First-principles data

Within HSE06 ΔSCF on r2SCAN geometries, N substituting for O next to interstitial Cu in baddeleyite-type hafnium(IV) oxide (charge +2, on the O site with 3 Hf at 2.04 to 2.14 Å, atom: Cu with 1 N at 1.84 Å, 3 O at 1.84 to 1.89 Å and 2 Hf at 2.56 Å, part of the defect) (remark: such values missed their lab check, which had only other elements) is found to have a Cu 2p core-level shift with respect to Cu_Hf in the -3 charge state of 6.39 eV.